DFT results

Formula & Space group & System & Method & Remark & Result \\
\hline
Mo3VS8 & Imm2 & +1% uniaxial strain along [001] & LDA & - & calculated band gap Eg 0.00 eV \\
ordered Ga2S1.5Te1.5 & Immm, no. 71 & - & r2SCAN & - & largest S–ligand distance in the first coordination shell 2.794 Å \\
KLaZr2O6 & P4/mmm & - & PBE & doubtful & hole effective mass (harmonic mean over directions) 1.312 mₑ \\
CsCl-type LiPd & - & - & PBEsol & - & isotropic aggregate VP 4.222 km s⁻¹; transverse acoustic velocity vT in polycrystalline form 2.145 km s⁻¹; θD from the mean sound velocity 306.8 K \\